DFT results

| Formula | Symmetry | Theory | Remark | ΔE_f [eV per atom] |
|---|---|---|---|---|
| WRe2S2Se4 | Cm | PBEsol | doubtful: it includes the strain energy of another functional's geometry | -0.41 |